Calculated properties

r2SCAN meta-GGA predicts that a (101)-oriented orthorhombic Ho2CuS surface (Cmcm, No. 63) has a surface energy of 1.01 J m⁻². r2SCAN+rVV10 gives rhombohedral CdAlSbTe (R3m, No. 160) a theoretical VBM–CBM gap of 1.46 eV.